| Formula | Symmetry | System | Theory | Work function Φ [eV] |
|---|---|---|---|---|
| (110)-oriented tetragonal Ni₂Au₃Al₃ surface | P4mm, no. 99 | film thickness 11.5 Å | DFT-r2SCAN | 4.68 |
| (101̄0)-oriented D019 Ni₃Sn surface | - | film thickness 9.1 Å | DFT (LDA) | 4.65 |
| (001)-oriented cubic PdTe₂ surface | Pa3̄, no. 205 | film thickness 10.2 Å | DFT-r2SCAN | 4.65 |
| (001)-oriented NaCl-type LaP surface | - | film thickness 12.0 Å | LDA+SOC | 3.94 |